According to r2SCAN, the (100) facet of CuBiOTe [#129] (slab thickness = 6.0 Å) (remark: doubtful) has an average DOS within approximately ±0.2 eV of the Fermi level of 0.135 states/eV per atom.
At the PBEsol level, the (11-20) surface of TaInSe2 [P-6m2] (6.8 Å film) shows a γ_surf of 0.94 J/m².
At the PBE+D3(BJ) level, ordered In0.75Ga0.25Se [#8] shows a calculated lowest direct band-gap energy E_dir of 0.344 eV.
At the r2SCAN+D3(BJ)-ATM+SOC level, an ultrathin sheet of PdPtBr4 (remark: doubtful: it includes the strain energy of another functional's geometry) shows a formation energy of -0.42 eV atom⁻¹.
At the r2SCAN level, In substituting for Si (site 2 of 2) in SnGe2Si3N8 [C2] (1 in 6) shows a lattice parameter a of 9.738 angstrom, a lattice constant b of 6.860 angstrom, a c-axis length of 6.880 angstrom, a doped-site bond distance d_avg, averaged over the 4 nearest neighbours of 2.095 angstrom and a ΔV/V (per-atom volumes) of 4.695 %.
At the HSEsol level, the (11-20) surface of alpha-GeTe [R3m] (4.2 Å film) shows an EA of 3.89 eV. In experiments on GeTe (R3m), the electron affinity is 4.2 eV (2e+20 carriers per cm³, from Al-Al2O3-GeTe junction, tunnelling).
According to PBE+D3(BJ), an ultrathin sheet of ordered Zn0.25Cd0.75Se [#121] (2L) has a cleavage energy of 0.50 J/m².
At the PBEsol level, Li6Sb2SeS5 [#1] shows an average bond length from Se to its 5 closest atoms of 2.597 angstrom.
At the HSE06@PBE level, B3P2As [#119] shows a calculated band gap of 1.78 eV.
According to HSE06, the (110) facet of zinc-blende HgSe [#216] (slab thickness = 15.5 Å) has a calculated lowest direct band-gap energy E_dir of 0.678 eV. In the lab, bulk HgSe (F-43m) shows a band gap of 0.0 eV (zero-gap material).
At the PBEsol level, the (11-20) facet of w-BN (slab thickness = 8.9 Å) shows a calculated band gap of 3.78 eV. Experimentally, bulk BN (hexagonal, P63/mmc) has a band gap of 6.4 eV (approximate).
According to TPSS, the point defect Va_{Ag}⁰ in alpha-AgAlO2 (28-atom supercell, elemental reference states) (remark: doubtful: it includes the strain energy of another functional's geometry) has an E_form of 1.17 eV.
At the PBEsol level, the point defect Va_{Zn}⁰ in ordered Mg0.75Zn0.25O [#12] (simulation box of 32 atoms) shows a mean outward displacement of first-shell atoms from the defect site of 0.122 angstrom and a maximum host-atom displacement of 0.126 angstrom.
At the PBE level, the (001) facet of bcc Au (slab thickness = 8.3 Å) shows a vacuum work function of 4.89 eV. In the lab, Au (fcc, Fm-3m) shows a work function of 5.47 eV (single crystal, (001) face).
At the PBE+D3(BJ) level, an ultrathin sheet of ordered SnSe1.25S0.75 [#8] (2L) (remark: doubtful) shows an EA of 5.36 eV.
According to HSEsol, GeSb2Se4 [R3m] has a calculated lowest direct band-gap energy E_dir of 0.489 eV.
At the PBEsol level, Al2AsSb [R3m] (remark: without LO-TO splitting) shows a top zone-centre optical mode of 356 cm⁻¹.
According to LDA, the (010) facet of ordered GeS0.5Se0.5 [#8] (slab thickness = 3.8 Å) has an EA of 4.37 eV.
At the LDA level, the point defect Cl_{S} (next to 3 Ti) in Na2CuTiS4 [#187] (doped with 25% chlorine) shows an average DOS within approximately ±0.4 eV of the Fermi level of 0.394 states/eV per atom.
According to PBEsol, the point defect Ta_{Hf}⁰ in Hf2Ta3NbN6 [#187] (48-atom supercell, elemental reference states) (remark: doubtful) has an E_form of 1.14 eV.
According to PBEsol, CoNi3 [P63/mmc] has a net magnetization of 0.92 Bohr magnetons per atom. Measurements on CoNi3 (Fm-3m) find a saturation moment per atom of 0.9 μB (extrapolated to 0 K and infinite field, magnetic induction).
At the SevenNet-0+D3(BJ) (machine-learned potential) level, ordered InSe0.5S0.5 [#160] (remark: without LO-TO splitting) shows a top zone-centre optical mode of 270 cm⁻¹.
According to rev-vdW-DF2, SnHfO3 [#148] has a V/N of 17.2 Å³/atom.
According to PBEsol, the (11-20) surface of CoCu [P-6m2] (5.0 Å film) has an average DOS within approximately ±0.2 eV of the Fermi level of 1.127 states/eV per atom, a spin polarisation of the electronic states near the Fermi level of -69.87 % and a largest on-site spin moment of 1.862 μB.